1. Si2N2O (space group Cmc21), interstitial H, charge 0, spin 1/2, about Cs symmetry, nucleus: N with 3 Si at 1.72 to 1.73 Å, 2.92 Å from the atom with the most spin, mean of 2 alike: PBEsol on HSE06 geometries (remark: this charge is never the stable one) isotropic part of the nitrogen-14 hyperfine tensor 0.33 MHz, ¹⁴N anisotropic hyperfine constant b (A∥ = a + 2b) 0.49 MHz, ¹⁴N NQCC -2.10 MHz, spin density integrated over the atom's Voronoi cell 0.007 electrons
2. rhodium silicide(101) surface (space group Pnma), outer planes as cut: Si/Si/Si/Rh2 at depths of 0.0/1.1/1.6/1.8 Å, axes: 5.6 × 3.1 × 6.4 Å: r²SCAN+rVV10//rev-vdW-DF2 (remark: not checked against measurements) WF 5.10 eV